[hybrid DFT (HSE06)] Hf2O, (001) slab, thickness t ≈ 8 Å: calculated band gap = 0.0 eV
[DFT (r2SCAN)] V3S4 [C2/m], (010) surface, 6.4 Å film (remark: not the ground state): magnetic moment = 1.0 μB per atom
[DFT (r2SCAN)] Sr3Sc2Cu2O5Se2 [I4/mmm], S substituting for Se, 1 in 4: substitution energy = -0.2 eV
[r²SCAN+rVV10] wolframite-type InVO4 [P2/c], Cu substituting for In, 1 in 4: calculated gap between filled and empty levels = 0.569 eV